Calculated properties

| crystal | symmetry | method | hull distance [meV per atom] | cohesive energy (E<sub>coh</sub>) [eV atom⁻¹] | theoretical density [g/cm3] | formation energy per atom including spin-orbit coupling [eV atom⁻¹] |
|---|---|---|---|---|---|---|
| Pb<sub>2</sub>Se<sub>5</sub> | #1 | r²SCAN+rVV10 | 88 | 3.11 | 6.95 | -0.235 |